Computed values

When an adsorbed Re monomer on the clean (0001) surface of beta-Si₃N₄ (unreacted with the surface) is calculated with HSE06+D3(BJ)//r2SCAN+rVV10 (remark: the same calculation in r2SCAN+rVV10 missed its lab check; the surface is metastable, as it has a lower form), the adatom adsorption energy vs. free atom, sign chosen so that positive means bound is 5.69 eV.
When a single In adatom on bare C54-TiSi2(001) (unreacted with the surface) is calculated with r2SCAN+rVV10 (remark: this method missed its lab check; rests on an intact structure that is metastable against reacting with the surface; the thin slab distorts; the surface is metastable, as it has a lower form), the adatom adsorption energy vs. free atom, sign chosen so that positive means bound is 2.57 eV.
We ran RPBE on an isolated Bi adatom on the bare TiC(100) surface (unreacted with the surface) (remark: the same calculation in r2SCAN+rVV10 missed its lab check) and found that its adatom adsorption energy vs. free atom, sign chosen so that positive means bound is 1.66 eV.